DFT results

LiZnCl3 (space group Cmc2_1) by r²SCAN+D3(BJ) → volume 21.3 Å³ per atom
WMo3P6Sb2 (space group Cm) by GAM → volume 15.4 Å³ per atom